compound	functional	valence offset (film less substrate) [eV]	conduction offset (film less substrate) [eV]
Rb2S(111) [Fm-3m] grown on CoAl2O4(111) [Fd-3m]	r²SCAN+rVV10 with HSE06 band edges	0.270	-1.86